DFT results

With HSE06, we obtain for K2HfSe3 [Cmc21] a calculated min. direct gap of 2.43 eV and a calculated E_g (with SOC) of 2.41 eV.
Calculations on Pr3TaO4Br6 [P63/m] with HSE06 (remark: 4f levels left out) yield a calculated min. direct gap of 4.17 eV.
Calculations on Ca2MgWO6 [P21/c] with HSE06 yield a calculated min. direct gap of 5.05 eV, a calculated E_g (with SOC) of 4.88 eV, a calculated density of 5.52 g/cm3 and a decomposition energy (negative if stable) of -7 meV/atom.
Calculations on Ba2 Sn1 Te5 [Pnma] with HSE06 yield a calculated min. direct gap of 0.20 eV.
With HSE06, we obtain for N9 O1 Si5 Y3 [Pbcm] a calculated min. direct gap of 4.32 eV.
With HSE06, we obtain for Mg1 O6 Ti2 Zn1 [R3] a calculated min. direct gap of 5.10 eV, a calculated density of 4.56 g/cm3 and a decomposition energy (negative if stable) of 17 meV/atom.
Calculations on α-NaFeO2-type SrHfN₂ with HSE06 yield a calculated min. direct gap of 1.86 eV and a calculated E_g (with SOC) of 1.13 eV.
With HSE06, we obtain for Sr2LaTa3O11 [Immm] a calculated min. direct gap of 4.67 eV and a calculated E_g (with SOC) of 4.51 eV.
With HSE06, we obtain for Cd2 Ge1 P4 Si1 [I-4] a calculated min. direct gap of 2.05 eV and a calculated E_g (with SOC) of 2.04 eV.
With HSE06, we obtain for Sn1 Te4 Zr1 [Cmc2₁] a calculated min. direct gap of 0.70 eV and a calculated E_g (with SOC) of 0.50 eV.
Calculations on Mg1 P2 [C2/c] with HSE06 yield a calculated min. direct gap of 1.43 eV.
Calculations on In1 S1 Te1 [P2₁/c] with HSE06 yield a calculated min. direct gap of 1.04 eV.